AlCo₂Sc₃ in P4/mmm, no. 123 by DFT-r2SCAN => d_NN(Sc–Co) 2.69 Å, d_NN(Sc–Al) 2.94 Å
RhZr₆P₂ in P6̄2m, no. 189 by DFT-r2SCAN => d_NN(Zr–Rh) 2.64 Å, d_NN(Zr–P) 2.79 Å
Ni₄Y₂GeSi₃ in P4̄m2, no. 115 by DFT-r2SCAN => d_NN(Ni–Si) 2.31 Å, d_NN(Ni–Ge) 2.34 Å, d_NN(Y–Si) 3.03 Å
Cu₃P₄S₃Br₃ in Pnma, no. 62 by DFT-r2SCAN => d_NN(P–S) 2.09 Å, d_NN(Cu–P) 2.15 Å, d_NN(Cu–Br) 2.44 Å